formula; case; method; remark; final-state (screening) part of the Al 2p3/2 shift (relative to the substrate's own line) [eV]
F/AlN(0001) at θ = 0.75 F per surface Al; "surface Al atom (bonded to 3 N, and to S of the adsorbate; 1.7 Å below the adsorbate-free surface's top heavy atom) beside intact adsorbed H2S, coverage 1.00 per nm²"; r²SCAN ΔSCF on r²SCAN+rVV10 geometries; "its lab check passed, but had no case like this; the slab has an unscreened polarization field; a bond of the surface opens"; 0.06